DFT results

Calculations on Pd4Sr2As2SbP (#99) ((100) biaxial strain, ε_∥ = +2.4%, ε_⊥ = 0) with DFT-r2SCAN yield a ⟨d_NN⟩ of 2.715 angstrom, a min. Sb–1NN distance of 2.682 angstrom and a largest Sb–ligand distance in the first coordination shell of 2.850 angstrom.
Calculations on NaLiSbNbS6 (#146) (same cell size and shape as NaLiPNbS6) with DFT-PBE yield a ⟨d_NN⟩ of 2.474 angstrom and an average distance from the Sb site to its 3 nearest neighbors of 2.467 angstrom.
Calculations on GeSc2Se2Te2 (#160) ((0001) biaxial strain, ε_∥ = +3%, ε_⊥ = 0) with rVV10 yield a ⟨d_NN⟩ of 2.809 angstrom, a min. Ge–1NN distance of 2.815 angstrom and a largest Ge–ligand distance in the first coordination shell of 2.815 angstrom.
With DFT-PBE, we obtain for PdFe2Ru (#123) ((001) biaxial strain, ε_∥ = -2.4%, ε_⊥ = 0) (remark: doubtful) a ⟨d_NN⟩ of 2.550 angstrom, a min. Fe–1NN distance of 2.535 angstrom and a largest Fe–ligand distance in the first coordination shell of 3.028 angstrom.
Calculations on Sn3Si2Ge5 (R3m) (+1.6% uniaxial strain along [0001], other dimensions held) with DFT-PBE yield a ⟨d_NN⟩ of 2.557 angstrom, a min. Si–1NN distance of 2.461 angstrom and a largest Si–ligand distance in the first coordination shell of 2.662 angstrom.
With r2SCAN+D3(BJ), we obtain for Ta2ZrHfSe8 (#10) ((001) biaxial strain, ε_∥ = +4.5%, ε_⊥ = 0) a ⟨d_NN⟩ of 2.643 angstrom, a min. Zr–1NN distance of 2.709 angstrom and a largest Zr–ligand distance in the first coordination shell of 2.728 angstrom.
With DFT-PBEsol, we obtain for Hf2CrCN2 (I4/mmm) (on the lattice of Hf2TiCN2) a ⟨d_NN⟩ of 2.170 angstrom and an average distance from the Cr site to its 6 nearest neighbors of 2.215 angstrom.
Calculations on Co3RuSi4 (#146) (under uniaxial strain of -4.5% in the [1-100] direction, other dimensions fixed) with DFT-PBEsol yield a ⟨d_NN⟩ of 2.274 angstrom, a min. Ru–1NN distance of 2.310 angstrom and a largest Ru–ligand distance in the first coordination shell of 2.797 angstrom.
With DFT-PBEsol, we obtain for InSc3N4 (#166) (under uniaxial strain of +2.4% in the [0001] direction, other dimensions fixed) a ⟨d_NN⟩ of 2.264 angstrom, a min. Sc–1NN distance of 2.244 angstrom and a largest Sc–ligand distance in the first coordination shell of 2.273 angstrom.
With DFT-PBEsol, we obtain for ZnF2 (#136) (same cell size and shape as MgF2) a ⟨d_NN⟩ of 1.973 angstrom and an average distance from the Zn site to its 6 nearest neighbors of 1.994 angstrom.
With DFT-r2SCAN, we obtain for In6As5Sb (#6) (sheared by +4.5% between the [010] and [100] axes) (remark: doubtful: the k-mesh, or the interpolation on it, may be too coarse) a ⟨d_NN⟩ of 2.652 angstrom, a min. In–1NN distance of 2.628 angstrom and a largest In–ligand distance in the first coordination shell of 2.806 angstrom.
With DFT-PBE, we obtain for Bi4Mg4SrBa (#164) (under uniaxial strain of +2.4% in the [1-100] direction, other dimensions fixed) a ⟨d_NN⟩ of 3.101 angstrom, a min. Ba–1NN distance of 3.607 angstrom and a largest Ba–ligand distance in the first coordination shell of 3.640 angstrom.
With r2SCAN+D3(BJ), we obtain for Al4Se3S (#156) ((0001) biaxial strain, ε_∥ = +2.4%, ε_⊥ = 0) a ⟨d_NN⟩ of 2.435 angstrom, a min. Al–1NN distance of 2.374 angstrom and a largest Al–ligand distance in the first coordination shell of 2.574 angstrom.
Calculations on a sheet of Ge2SbScSe5 (under an in-plane biaxial strain of -1%) with DFT-PBEsol yield a ⟨d_NN⟩ of 2.717 angstrom, an out-of-plane distance between the outermost atoms of 13.09 angstrom, a min. Se–1NN distance of 2.593 angstrom and a largest Se–ligand distance in the first coordination shell of 2.967 angstrom.
Calculations on graphite (C) (P63/mmc) (+3.38% shear strain between [1-100] and [11-20]) with rVV10 yield a ⟨d_NN⟩ of 1.411 angstrom, a min. C–1NN distance of 1.411 angstrom and a largest C–ligand distance in the first coordination shell of 1.442 angstrom.
Calculations on Al2PAs (#160) (same cell size and shape as Ga2PAs) with DFT-PBE yield a ⟨d_NN⟩ of 2.418 angstrom and an average distance from the Al site to its 4 nearest neighbors of 2.436 angstrom.